Relaxed structures from a DFT study of Na on Al's site in GaAlAs2 (P-4m2)

They can include metastable forms and reference structures, such as a clean host or a free molecule. Learned potentials proposed many of the starting structures, and made any amorphous part.

A periodic cell (Al11As24Ga12Na, charge +2), relaxed in DD-RSH-CAM:
48
Lattice="-4.0142 -8.0284 -5.6691 4.0142 -8.0284 5.6691 -8.0284 4.0142 5.6691" pbc="T T T"
Al -6.018 -6.061 -2.902
As -6.034 -4.051 -1.489
As -2.018 -12.074 -1.398
As -6.06 -8.036 -1.446
As -2.072 -8.309 -1.246
As -2.066 -3.752 -1.241
Ga -8.053 -4.128 -0.102
Ga -0.003 -16.042 -0.001
Ga -0.015 -12.096 0.021
Ga -4.12 -8.048 0.033
Ga 0.003 -8.049 0.02
Ga -4.115 -4.032 0.024
As -7.592 -2.033 1.085
As -4.058 -10.08 1.442
As -0.034 -10.082 1.438
As -8.027 -6.054 1.413
As -4.037 -6.037 1.443
As -0.005 -6.019 1.415
As -3.977 -1.988 1.425
As -0.002 -1.985 1.43
As 0.032 -14.079 1.483
Al -6.056 -10.052 2.833
Al -2.043 -10.039 2.817
Al -10.032 -6.083 2.779
Al -6.042 -6.043 2.836
Al -2.005 -6 2.798
Al -1.986 -2.022 2.839
Na -9.643 -2.008 2.878
Al -5.937 -2.03 2.872
As -6.063 -12.069 4.219
As -6.068 -8.051 4.234
As -1.997 -8.01 4.184
As -6.048 -4.044 4.245
As -2.029 -4.025 4.233
As -6.041 -0.003 4.23
As 2 -8.018 4.263
Ga -4.024 -7.964 5.563
Ga -0.024 -8.026 5.644
Ga -4.032 -4.027 5.659
Ga -0.031 -4.03 5.652
Ga -8.008 0.006 5.673
Ga -4.035 -0.034 5.654
As -4.03 -6.04 7.08
As -0.029 -6.032 7.088
As -4.035 -2.029 7.088
Al -6.043 -5.982 8.448
Al -2.032 -6.042 8.48
Al -6.028 -2.013 8.478

A periodic cell (Al11As24Ga12Na), relaxed in DD-RSH-CAM:
48
Lattice="-4.0142 -8.0284 -5.6691 4.0142 -8.0284 5.6691 -8.0284 4.0142 5.6691" pbc="T T T"
Al -6.026 -6.036 -2.943
Na -2.019 -5.862 -2.53
As -2.029 -12.058 -1.458
As -6.024 -4.054 -1.482
As -6.026 -8 -1.443
As -2.009 -8.231 -1.267
As -2.016 -3.593 -1.109
Ga -0.036 -12.119 -0.03
Ga -4.046 -8.064 0.022
Ga -7.996 -3.967 -0.02
Ga -4.105 -3.97 0.053
As -0.016 -14.065 1.414
As -0.017 -10.113 1.422
As -8.009 -6.009 1.393
As -4.024 -6.024 1.427
As 0.003 -6.025 1.401
As -8.029 -2.017 1.412
As -4.047 -10.078 1.457
As -4.005 -1.946 1.481
As 0.029 -1.924 1.46
Al -6.054 -10.054 2.848
Al -2.014 -10.047 2.825
Al -9.996 -6.011 2.804
Al -6.033 -6.036 2.837
Al -1.999 -6.007 2.803
Al -6.066 -2.007 2.784
Al -1.981 -1.987 2.844
As -6.023 -12.063 4.243
As -6.031 -8.045 4.239
As -2.008 -8.015 4.188
As 1.992 -8.035 4.226
As -6.039 -4.012 4.217
As -2.017 -4.011 4.218
As -6.033 0.001 4.222
Ga -8.04 -11.993 5.643
Ga -3.992 -8.105 5.639
Ga -0.024 -8.028 5.641
Ga -4.032 -4.022 5.637
Ga -0.014 -4.019 5.648
Ga -4.019 0.007 5.641
Ga -8.011 -4.07 5.691
Ga -7.961 0.058 5.727
As -4.02 -6.051 7.039
As -0.063 -6.026 7.083
As -4.018 -2.013 7.067
Al -6.022 -6.013 8.421
Al -2.055 -6.02 8.489
Al -6.022 -2.012 8.462

A periodic cell (Al11As24Ga12Na), relaxed in DD-RSH-CAM:
48
Lattice="-4.0142 -8.0284 -5.6691 4.0142 -8.0284 5.6691 -8.0284 4.0142 5.6691" pbc="T T T"
Al -6.04 -6.027 -2.934
Na -2.008 -5.928 -2.506
As -6.037 -8.007 -1.466
As -6.035 -4.04 -1.487
As -2.019 -12.044 -1.448
As -2.016 -8.341 -1.215
As -2.02 -3.592 -1.141
Ga -0.02 -16 -0.019
Ga -0.024 -12.114 -0.01
Ga -4.096 -8.048 0.035
Ga -8.01 -3.969 -0.017
Ga -4.118 -3.981 0.046
As -0.024 -14.066 1.426
As -4.043 -10.071 1.446
As -0.017 -10.094 1.417
As -8.001 -6.016 1.378
As -4.027 -6.018 1.425
As 0 -6.013 1.407
As -8.01 -2.024 1.416
As 0.022 -1.943 1.432
As -3.995 -1.96 1.455
Al -6.053 -10.048 2.847
Al -2.014 -10.033 2.827
Al -10.001 -6.052 2.764
Al -6.036 -6.041 2.839
Al -2.004 -6.013 2.812
Al -6.043 -1.999 2.781
Al -1.979 -2 2.835
As -6.03 -12.054 4.24
As -6.031 -8.043 4.24
As -2.013 -8.015 4.2
As 1.991 -7.997 4.218
As -6.02 -4.008 4.205
As -2.014 -4.013 4.217
As -6.027 0 4.213
Ga -0.02 -8.02 5.643
Ga -4.024 -4.023 5.646
Ga -4.019 -0.003 5.639
Ga -4 -8.095 5.658
Ga -7.969 -4.042 5.698
Ga -0.014 -4.021 5.65
Ga -7.952 0.045 5.717
As -4.022 -6.046 7.048
As -0.063 -6.022 7.077
As -4.019 -2.011 7.067
Al -6.025 -5.952 8.425
Al -2.052 -6.011 8.495
Al -6.019 -1.993 8.47

A periodic cell (Al11As24Ga12Na, charge +1, net moment 3 μB), relaxed in DD-RSH-CAM:
48
Lattice="-4.0142 -8.0284 -5.6691 4.0142 -8.0284 5.6691 -8.0284 4.0142 5.6691" pbc="T T T"
Al -6.095 -6.038 -2.801
As -2.045 -12.038 -1.425
As -6.034 -8.025 -1.396
As -5.999 -4.015 -1.438
As -2.028 -8.158 -1.289
As -2.012 -3.874 -1.295
Ga -8.041 -8.028 0.02
Ga -0.002 -8.027 0.044
Ga -8.027 -4.085 -0.045
Ga -4.032 -4.005 0.045
Ga 0.014 -3.989 0.042
Ga -4.048 -8.033 0.054
As -0.295 -14.053 1.226
As -7.679 -2.001 1.185
As -8.029 -6.026 1.447
As 0 -6.006 1.443
As -4.042 -10.053 1.457
As -0.019 -10.048 1.46
As -4.024 -6.015 1.454
As -3.994 -1.983 1.454
As -0.003 -1.979 1.468
Na -9.987 -2.001 2.66
Al -6.046 -10.039 2.843
Al -2.034 -10.034 2.842
Al 1.995 -10.039 2.825
Al -10.033 -6.007 2.833
Al -6.024 -6.007 2.849
Al -2.003 -5.989 2.831
Al 2.002 -6.013 2.829
Al -5.962 -2 2.909
Al -2.001 -1.993 2.871
As -6.032 -12.051 4.23
As -6.035 -8.026 4.23
As -1.989 -8.008 4.206
As 1.979 -8.024 4.237
As -6.041 -4.02 4.268
As -2.026 -4.005 4.251
As -6.033 0.022 4.266
Ga -8.045 -7.96 5.627
Ga -4.005 -7.955 5.607
Ga -8.039 3.948 5.622
Ga -0.017 -8.029 5.676
Ga -4.027 -4.005 5.68
Ga -0.028 -4.006 5.68
As -4.029 -6.015 7.1
As -0.041 -6.022 7.087
As -4.027 -2.006 7.105
Al -2.029 -6.029 8.503

A periodic cell (Al11As24Ga12Na, net moment 2 μB), relaxed in HSE06:
48
Lattice="-4.0142 -8.0284 -5.6691 4.0142 -8.0284 5.6691 -8.0284 4.0142 5.6691" pbc="T T T"
Al -6.038 -6.028 -2.929
Na -1.982 -6.01 -2.546
As -6.028 -8.014 -1.463
As -6.031 -4.035 -1.482
As -2.018 -12.057 -1.442
As -2.013 -8.374 -1.19
As -2.011 -3.659 -1.185
Ga -0.02 -16.004 -0.011
Ga -0.022 -12.1 -0.006
Ga -4.095 -8.054 0.043
Ga -8.007 -3.976 -0.017
Ga -4.1 -3.994 0.027
As -0.035 -14.056 1.411
As -4.049 -10.073 1.446
As -0.006 -10.086 1.42
As -7.996 -6.014 1.38
As -4.021 -6.02 1.418
As 0.008 -6.01 1.396
As -7.968 -2.01 1.383
As -3.978 -1.973 1.432
As 0.035 -1.949 1.423
Al -2.013 -10.029 2.824
Al -9.996 -6.072 2.773
Al -6.028 -6.04 2.842
Al -1.995 -6.012 2.807
Al -6.02 -2 2.777
Al -1.968 -2.004 2.825
Al -6.054 -10.048 2.854
As -2.002 -8.012 4.202
As 1.996 -7.999 4.224
As -6.011 -4.006 4.212
As -2.006 -4.012 4.219
As -6.014 -0.002 4.216
As -6.031 -12.049 4.254
As -6.028 -8.041 4.25
Ga -0.012 -8.019 5.644
Ga -4.013 -4.02 5.647
Ga -4.009 0 5.641
Ga -3.993 -8.072 5.653
Ga -7.961 -4.039 5.701
Ga -0.011 -4.023 5.654
Ga -7.955 0.041 5.702
As -4.018 -6.036 7.052
As -0.058 -6.024 7.076
As -4.015 -2.008 7.062
Al -6.02 -5.956 8.443
Al -2.046 -6.008 8.5
Al -6.015 -1.999 8.473
